r²SCAN gives FeCo6 (space group R-3m) an average volume per atom of 11 Å3/atom.